Calculated properties

| Formula | Space group | Method | Result |
|---|---|---|---|
| Al2Ga2N2PAs | Fmm2 | r2SCAN | average distance between Al and its 4 nearest neighbours 2.154 Å |
| Cs2ScAlTe4 | C2 | r2SCAN | average distance between Al and its 4 nearest neighbours 2.640 Å; average distance between Sc and its 4 nearest neighbours 2.771 Å |
| Li2Al2SeS3 | C2 | r2SCAN | average distance between Al and its 4 nearest neighbours 2.293 Å |
| AlGaS2Te | Cc | r2SCAN | average distance between Al and its 4 nearest neighbours 2.366 Å |
| Sc2Al3AgSe8 | Imm2 | HSE06 | average distance between Al and its 4 nearest neighbours 2.512 Å |
| ordered In0.5Al0.25Ga0.25S | C2 | PBEsol | average distance between Al and its 4 nearest neighbours 2.273 Å; average distance between Ga and its 4 nearest neighbours 2.287 Å |
| Al6SbAs5 | Cm | r2SCAN | average distance between Al and its 4 nearest neighbours 2.536 Å |
| InAlGaP3 | Cc | r2SCAN | average distance between Al and its 4 nearest neighbours 2.373 Å; average distance between Ga and its 4 nearest neighbours 2.377 Å |
| ordered In0.25Al0.25Ga0.5As | Cm | HSE06 | average distance between Al and its 4 nearest neighbours 2.479 Å; average distance between Ga and its 4 nearest neighbours 2.473 Å |
| InAlS2 | C2 | PBEsol | average distance between Al and its 4 nearest neighbours 2.265 Å |
| Al4N3P | Cm | r2SCAN | average distance between Al and its 4 nearest neighbours 2.022 Å |
| ordered In0.625Al0.375N | Cm | r2SCAN | average distance between Al and its 4 nearest neighbours 1.933 Å |